HSE06-D3(BJ)//r2SCAN+rVV10 predicts that the reaction N-H* + MoO2Cl2 → N-MoO2Cl* + HCl at a full inhibitor layer of 2,2,6,6-tetramethyl-3,5-heptanedione (enol) (bound by Hthd + NH2* → C11H19O2* + NH3; 1.7 per nm²) on amorphous Si3N4 with 4.3 NH2 and 4.3 NH per nm² (1.16 nm² cell) (remark: not checked against measurements; from a constrained structure, not a true saddle; its edge-sharing tetrahedra may be unusually reactive; one patch of a glass that a learned potential made; the slab has a lower form) has a transition-state energy (relative to the separated reactants) of 1.09 eV and an activation barrier (from the adsorbed state) of 1.56 eV.

r2SCAN+rVV10 gives the reaction Ru(acac)2(CO)2 → Ru(acac)2(CO)* + CO (Ru(acac)2(CO)2 = bis(acetylacetonato)dicarbonylruthenium) at a full inhibitor layer of (dimethylamino)trimethylsilane (bound by SiMe3(NMe2) + H* → SiC3H9* + C2H7N; 2.8 per nm²), less one molecule per cell, on a-SiO₂ with a surface OH coverage of 4.1 per nm² (cell footprint 1.45 nm²) (remark: not checked against measurements; an unconfirmed saddle; one patch of a glass that a learned potential made; the slab has a lower form) a transition-state energy (relative to the separated reactants) of 1.36 eV and a shift of the transition-state energy by the inhibitor (inhibited less uninhibited surface, each at its best site) of 0.55 eV.

rev-vdW-DF2//r2SCAN+rVV10 predicts that the reaction TiCl4 → TiCl4* (between the inhibitors) at a full inhibitor layer of butanethiol (bound by BuSH → C4H9S* + ½ H2; 5.7 per nm²), less one molecule per cell, on clean Ru(0001) surface (cell footprint 1.57 nm²) (remark: not checked against measurements; the inhibitors move aside, over an unknown barrier; the top may be a constrained point on the way into the layer) has a transition-state energy (relative to the separated reactants) of -0.01 eV.

optB88-vdW//r2SCAN+rVV10 predicts that the reaction [C2H5O]* + HfI4 → I* + [C2H5O]HfI3 at a full inhibitor layer of ethanol (bound by EtOH → C2H5O* + ½ H2; 6.7 per nm²) on bare W(110) (1.48 nm² cell) (remark: not checked against measurements; a lower path may exist; from a constrained structure, not a true saddle) has a transition-state energy (relative to the separated reactants) of 0.13 eV and an activation barrier (from the adsorbed state) of 0.89 eV.

HSE06-D3(BJ)//r2SCAN+rVV10 gives the reaction O-H* + HfCl4 → O-HfCl3* + HCl at a full inhibitor layer of butylphosphonic acid (bound by BuPO3H2 + OH* → PC4H10O3* + H2O; 5.4 per nm²) on a-Al₂O₃ with a surface OH coverage of 7.2 per nm² (cell footprint 1.11 nm²) (remark: not checked against measurements; from a constrained structure, not a true saddle; one patch of a glass that a learned potential made; the reference layer relaxed to a lower form; the slab has a lower form) a transition-state energy (relative to the separated reactants) of 6.06 eV, an activation barrier (from the adsorbed state) of 6.54 eV and a shift of the transition-state energy by the inhibitor (inhibited less uninhibited surface, each at its best site) of 7.94 eV.

r2SCAN+rVV10 predicts that the reaction O-[C3H9Si]* + HfCp(NMe2)3 → O-Hf(C5H5)(NMe2)2* + [C3H9Si]NMe2 (HfCp(NMe2)3 = (cyclopentadienyl)tris(dimethylamido)hafnium) at a full inhibitor layer of (dimethylamino)trimethylsilane (bound by SiMe3(NMe2) + H* → SiC3H9* + C2H7N; 2.5 per nm²), less one molecule per cell, on a-HfO₂ with a surface OH coverage of 6.7 per nm² (cell footprint 1.19 nm²) (remark: not checked against measurements; from a constrained structure, not a true saddle; one patch of a glass that a learned potential made; the true top may be higher) has a transition-state energy (relative to the separated reactants) of 0.77 eV and an activation barrier (from the adsorbed state) of 1.90 eV.

r2SCAN+rVV10 predicts that the reaction [C6H17N2Si]* + MoO2(acac)2 → acac* + [C6H17N2Si]MoO2(acac)* (MoO2(acac)2 = bis(acetylacetonato)dioxomolybdenum) at a full inhibitor layer of bis(dimethylamino)dimethylsilane (bound by SiMe2(NMe2)2 → SiC6H17N2* + ½ H2; 2.0 per nm²) on clean Mo(110) surface (cell footprint 1.54 nm²) (remark: not checked against measurements; from a constrained structure, not a true saddle) has a transition-state energy (relative to the separated reactants) of 2.46 eV.